{"compound": "Cu2FeGeS4", "space_group": "P-4m2, #115", "method": "DFT (r2SCAN)", "density [g/cm³]": 4.23, "energy above competing phases [meV/atom]": 97, "cohesive energy [eV/atom]": 3.89, "states at Fermi level [per eV per atom]": 0.36, "observed": "Cu2FeGeS4 (tetragonal, I-42m): density 4.26 g/cm³ (X-ray density)"}